Calculated properties

hybrid DFT (HSE06) gives a Bi atom occupying a Te lattice site in α-Sb₂Te₃ (Wyckoff 6c, CN = 3 (Sb), d_avg = 3.00 Å, μ_i = μ_i(elemental phase)) (remark: an unsure finite-size correction; not checked against measurements) a formation energy with Fermi level in mid gap of 0.17 eV, a most stable charge with Fermi level in mid gap of -1 e and a formation energy with Fermi level at valence band top (charge -1) of 0.41 eV. rev-vdW-DF2 with HSE06 band edges predicts that interstitial K in 2H-MoSe₂ (Δμ_i = 0 for all elements, relative to the elemental phases) (remark: a lower state may be missing; not converged with the cell's size; not checked against measurements) has a formation energy with Fermi level in mid gap of 1.02 eV and a most stable charge with Fermi level in mid gap of 1 e. r2SCAN with HSE06 band edges gives C on Sn's site in Zn2SnO4 in P4122 (with the pure elements as reservoirs) (remark: not checked against measurements) a formation energy with Fermi level in mid gap of 3.65 eV and a most stable charge with Fermi level in mid gap of 0.00 e. r2SCAN+rVV10 with HSE06 band edges gives a Li atom occupying a Ge lattice site in triclinic Ge₄SeS₃ in P1̄, No. 2 (ordered alloy, Wyckoff position 2i, CN = 3 (S), d_avg = 2.44 Å, Δμ = 0 relative to the pure elements) (remark: not checked against measurements) a formation energy with Fermi level in mid gap of -2.00 eV and a most stable charge with Fermi level in mid gap of -1 e. rev-vdW-DF2 with HSE06 band edges gives a Pd atom occupying a Zr lattice site in HfZrO₄ (hafnium zirconium oxide) in P2₁, No. 4 (ordered alloy, chemical potentials referenced to the elemental phases) (remark: not checked against measurements) a formation energy with Fermi level in mid gap of 9.73 eV and a most stable charge with Fermi level in mid gap of -2 e. rev-vdW-DF2 with HSE06 band edges gives interstitial Ti in MgAl₂O₄ spinel in Fd3̄m, No. 227 (Δμ_i = 0 for all elements, relative to the elemental phases) (remark: a lower state may be missing; an unsure finite-size correction; not checked against measurements) a formation energy with Fermi level in mid gap of 2.79 eV and a most stable charge with Fermi level in mid gap of 3 e. r2SCAN with HSE06 band edges gives a Gd atom occupying a Nb lattice site in ferroelectric LiNbO₃ in R3c, No. 161 (Δμ_i = 0 for all elements, relative to the elemental phases) (remark: the guest's 4f shell is frozen; not checked against measurements) a formation energy with Fermi level in mid gap of 1.61 eV and a most stable charge with Fermi level in mid gap of -2 e. r2SCAN+rVV10 with HSE06 band edges predicts that a C atom occupying a Hf lattice site in 1T-HfS₂ (Δμ_i = 0 for all elements, relative to the elemental phases) (remark: not checked against measurements) has a formation energy with Fermi level in mid gap of 8.60 eV and a most stable charge with Fermi level in mid gap of 0.00 e.